compound & case & method & shortest nonbonded distance from adsorbate Hf to surface H [Å] & largest change in Hf-O bond length on adsorption [Å] \\
\hline
Hf(OiPr)4 adsorbed on Si(100)-(2×1), with one H on each dimer atom & coverage 0.42 per nm², intact & r2SCAN+rVV10 & 3.45 & 0.020 \\